PBE predicts that Nb₄Ru [No. 139] (under 3 GPa pressure) has a lattice constant a of 2.826 Å, a lattice constant c of 21.63 Å, a density of 9.085 g/cm³, a mean distance to the nearest neighbour of 2.771 Å and a mean distance from the Nb site to its 12 nearest neighbours of 2.945 Å.
PBE predicts that N₄OSSi₂Ti₂ [No. 8] (biaxially strained by -1% in the (001) plane) has a lattice constant a of 5.283 Å, a lattice constant b of 9.757 Å, a lattice constant c of 5.199 Å, a density of 3.216 g/cm³, a mean distance to the nearest neighbour of 1.790 Å and a shortest distance from Ti to its first shell of neighbours of 1.863 Å.
LDA predicts that Cs₂I₆PbSn [No. 83] (under 2 GPa pressure) has a lattice constant a of 8.145 Å, a lattice constant c of 6.138 Å, a density of 5.518 g/cm³, a mean distance to the nearest neighbour of 3.141 Å, a shortest distance from I to its first shell of neighbours of 2.981 Å and a longest distance from I to its first shell of neighbours of 3.069 Å.
PBE gives AsFHg₂ [No. 187] a lattice constant a of 4.591 Å, a lattice constant c of 5.398 Å, a density of 8.345 g/cm³, a mean distance to the nearest neighbour of 2.650 Å, a shortest distance from As to its first shell of neighbours of 2.650 Å and a longest distance from As to its first shell of neighbours of 2.699 Å.
PBE predicts that Al₃AsP₂ [No. 156] has a lattice constant a of 3.945 Å, a lattice constant c of 9.667 Å, a density of 2.776 g/cm³ and a mean distance to the nearest neighbour of 2.398 Å.
PBE gives CdHgS₄Zn₂ [No. 156] (under 4 GPa pressure) a lattice constant a of 3.922 Å, a lattice constant c of 13.15 Å, a density of 5.424 g/cm³, a mean distance to the nearest neighbour of 2.387 Å, a shortest distance from Zn to its first shell of neighbours of 2.306 Å and a longest distance from Zn to its first shell of neighbours of 2.371 Å.
PBEsol gives NbSi₂Ti [No. 65] (biaxially strained by +1.2% in the (001) plane) a lattice constant a of 3.578 Å, a lattice constant b of 4.538 Å, a lattice constant c of 7.426 Å, a density of 5.425 g/cm³, a mean distance to the nearest neighbour of 2.560 Å and a shortest distance from Si to its first shell of neighbours of 2.542 Å.
PBE predicts that GeN₄Si₂ [No. 160] has a lattice constant a of 5.620 Å, a lattice constant c of 13.84 Å, a density of 4.864 g/cm³, a mean distance to the nearest neighbour of 1.859 Å, a shortest distance from Si to its first shell of neighbours of 1.806 Å and a longest distance from Si to its first shell of neighbours of 1.944 Å.
PBEsol gives Co₃Fe₅Pt₂ [No. 123] (biaxially strained by -3% in the (001) plane) a lattice constant a of 2.648 Å, a lattice constant c of 16.71 Å, a density of 11.99 g/cm³, a mean distance to the nearest neighbour of 2.480 Å, a shortest distance from Fe to its first shell of neighbours of 2.380 Å and a longest distance from Fe to its first shell of neighbours of 3.071 Å.
PBE predicts that As₂Ni₇P₂Sm₃ [No. 12] has a lattice constant a of 14.99 Å, a lattice constant b of 3.940 Å, a lattice constant c of 9.087 Å and a β of the conventional cell of 127.3 °.
r2SCAN predicts that tetragonal indium monotelluride [No. 140] has a lattice constant a of 8.600 Å, a lattice constant c of 7.211 Å, a density of 6.038 g/cm³ and a mean distance to the nearest neighbour of 3.025 Å. When it is measured, a = 8.44, c = 7.13 Å (TlSe type) and the density is 6.29 g/cm³ (tetragonal).
PBEsol predicts that Ga4AlPAs4 [R3m] (+2% biaxial strain in the (0001) plane) has a lattice constant a of 4.054 Å, a lattice constant c of 48.24 Å, a density of 4.620 g/cm³, a mean distance to the nearest neighbour of 2.436 Å, a shortest distance from P to its first shell of neighbours of 2.361 Å and a longest distance from P to its first shell of neighbours of 2.444 Å.
PBE predicts that AgInSn [No. 8] (biaxially strained by -2% in the (010) plane) has a lattice constant a of 10.89 Å, a lattice constant b of 4.358 Å, a lattice constant c of 3.066 Å, a density of 8.060 g/cm³ and a strain normal to the (010) plane of 2.452 %.
PBEsol predicts that alpha-germanium telluride [No. 160] (uniaxial [0001] strain of -1.2%) has a lattice constant a of 4.174 Å, a lattice constant c of 10.36 Å, a density of 6.382 g/cm³, a mean distance to the nearest neighbour of 2.834 Å, a shortest distance from Ge to its first shell of neighbours of 2.834 Å and a longest distance from Ge to its first shell of neighbours of 3.108 Å. Experimentally, unstrained GeTe (rhombohedral, R3m) has a = 4.156, c = 10.663 Å (hexagonal axes). Experimentally, unstrained GeTe (rhombohedral, low-temperature, R3m) has a density of 6.2 g/cm³ (experimental density).
PBEsol gives Co3NiSiPb [P3m1] (-1% uniaxial strain along [0001]) a lattice constant a of 3.941 Å, a lattice constant c of 5.676 Å, a density of 10.24 g/cm³, a mean distance to the nearest neighbour of 2.345 Å, a shortest distance from Pb to its first shell of neighbours of 2.607 Å and a longest distance from Pb to its first shell of neighbours of 3.169 Å.
PBE+D3(BJ) predicts that beryllium chloride [No. 164] (uniaxial [11̄00] strain of -1.6%) has a lattice constant a of 3.200 Å, a density of 2.567 g/cm³, a mean distance to the nearest neighbour of 2.208 Å, a shortest distance from Cl to its first shell of neighbours of 2.208 Å, a longest distance from Cl to its first shell of neighbours of 2.262 Å and a mean transverse strain of 0.454 %. Measurements on unstrained BeCl2 (orthorhombic, Ibam) find a density of 1.9 g/cm³.